First-principles data

crystal, space group, functional, result
Hf₂CoAl₈, P4/mmm, r²SCAN, calculated E_g (with SOC) 0.00 eV
W₆Mo₅Cr, P1̄, r²SCAN, minimum tungsten–chromium bond distance d_min 2.69 Å; minimum molybdenum–chromium bond distance d_min 2.70 Å; minimum tungsten–molybdenum bond distance d_min 2.70 Å